DFT results

With DFT-PBEsol, we obtain for HgGe$_{2}$ZnTe$_{4}$ (space group C2/m, monoclinic) a density of states within about 0.2 eV of the Fermi energy of 0.371 states/eV per atom, a Hill shear modulus of 22.00 GPa, an isotropic Young's modulus in the Voigt–Reuss–Hill (VRH) scheme of 58.58 GPa, a Poisson's ratio (Voigt–Reuss–Hill average) of 0.331, a polycrystalline longitudinal sound velocity of 3.384 km s⁻¹ and a polycrystalline shear wave velocity of 1.699 km s⁻¹.

Calculations on SrCuZnGa (space group R3m) with DFT-r2SCAN yield a density of states within about 0.2 eV of the Fermi energy of 0.553 states/eV per atom, an average band velocity magnitude at E$_{F}$ of 5.084 10⁵ m/s, a direction-averaged Drude plasma frequency of 5.189 eV, an unscreened plasma energy in the basal plane of 5.919 eV, an orientationally averaged ρλ figure of merit of 13.59 10⁻¹⁶ Ω m² and an in-plane ρ$_{0}$ × λ (⊥ c) of 10.82 10⁻¹⁶ Ω m².

Calculations on NiAuSn (space group I4/mmm, tetragonal) with DFT-PBEsol yield a density of states within about 0.2 eV of the Fermi energy of 0.662 states/eV per atom, a Hill shear modulus of 28.88 GPa, an isotropic Young's modulus in the Voigt–Reuss–Hill (VRH) scheme of 80.65 GPa, an elastic modulus C$_{11}$ of 166.2 GPa, an elastic modulus C$_{12}$ of 98.30 GPa and an elastic modulus C$_{13}$ of 109.6 GPa.

With DFT-r2SCAN, we obtain for MgHfPtZn (space group F-43m) (at 15 GPa) a density of states within about 0.2 eV of the Fermi energy of 0.380 states/eV per atom and an average band velocity magnitude at E$_{F}$ of 4.326 10⁵ m/s.

Calculations on Y2ScInO (space group P4/mmm) with r²SCAN+rVV10 yield a density of states within about 0.2 eV of the Fermi energy of 0.680 states/eV per atom.

Calculations on AgNi$_{2}$Co$_{3}$ (space group P4/mmm, tetragonal) with DFT-r2SCAN yield a density of states within about 0.2 eV of the Fermi energy of 0.656 states/eV per atom, a DOS spin polarization near E$_{F}$ of -61.54 % and a largest atomic spin magnetic moment of 1.994 μ_B.

With LAK, we obtain for BeAu2 (space group I4/mmm) a density of states within about 0.2 eV of the Fermi energy of 0.257 states/eV per atom and an average band velocity magnitude at E$_{F}$ of 10.76 10⁵ m/s.

Calculations on CoPdNi$_{2}$In (space group P3m1, trigonal) with PBEsol+SOC yield a density of states within about 0.2 eV of the Fermi energy of 1.164 states/eV per atom, a largest atomic spin magnetic moment of 1.856 μ_B and a largest magnitude of the atomic orbital moment μ$_{L}$ of 0.063 μ_B.